{"compound": "NbCo3", "space_group": "I4/mmm", "experimental value": "NbCo3 (C15, Fd-3m): saturation moment per atom = 0.128 μB", "method": "PBEsol", "magnetic moment [μB per atom]": 0.47}
{"compound": "Sc4TiMnNi6", "space_group": "P-3m1", "method": "PBEsol", "magnetic moment [μB per atom]": 0.26}
{"compound": "Co4CuAg", "space_group": "P4/mmm", "method": "LDA", "magnetic moment [μB per atom]": 1.02}
{"compound": "La2Fe2O3S2", "space_group": "I4/mmm", "system": "spins ferromagnetic", "method": "AM05", "magnetic moment [μB per atom]": 0.78}
{"compound": "CrFe2Ni5", "space_group": "I4/mmm", "system": "-3% biaxial strain in the (001) plane", "method": "SCAN+rVV10", "magnetic moment [μB per atom]": 1.29}
{"compound": "UAu2", "space_group": "Cmcm", "method": "r2SCAN", "magnetic moment [μB per atom]": 0.98}
{"compound": "Sc2NiAlO6", "space_group": "R3", "method": "LDA+U", "magnetic moment [μB per atom]": 0.30}
{"compound": "MnReIr8", "space_group": "P4/m", "system": "spins up-up-down", "method": "r2SCAN", "magnetic moment [μB per atom]": 0.11}
{"compound": "TiFeN", "space_group": "P4/nmm", "system": "spins up-up-down-down", "method": "r2SCAN", "magnetic moment [μB per atom]": 0.00}
{"compound": "PdFeOTe", "space_group": "Pmmn", "system": "moments alternating up-down-up-down", "method": "optB86b-vdW", "magnetic moment [μB per atom]": 0.00}
{"compound": "Sc5Co4In", "space_group": "P4/mmm", "method": "PBEsol", "remark": "doubtful", "magnetic moment [μB per atom]": 0.12}
{"compound": "MoMn2Al5", "space_group": "I4/mmm", "system": "-1.5% uniaxial strain along [100]", "method": "SCAN+rVV10", "magnetic moment [μB per atom]": 0.63}
{"compound": "Mn2CoPb", "space_group": "F-43m", "method": "PBEsol", "magnetic moment [μB per atom]": 1.79}
{"compound": "NbCr2MnO8", "space_group": "Cm", "method": "HSE06", "magnetic moment [μB per atom]": 0.67}
{"compound": "Ta2Co9Ni", "space_group": "P4/mmm", "method": "r2SCAN", "magnetic moment [μB per atom]": 0.88}
{"compound": "KPrO2", "space_group": "R-3m", "method": "r2SCAN", "magnetic moment [μB per atom]": 0.50}